DFT results

Formula	Space group	Case	Functional	Minimum swap energy ΔE_swap over pairs of unlike atoms [eV]
Bi2Sr2O5	Pnma	elements: metals	hybrid DFT (HSE06)	1.67
Ga3Ag3Te2O12	Ia-3d	elements: metals	DFT (r2SCAN)	2.04
L21 GaMnIr2	-	elements: metals	DFT (r2SCAN)	0.23
Nb10Ge7	P-31m	-	DFT (r2SCAN)	2.94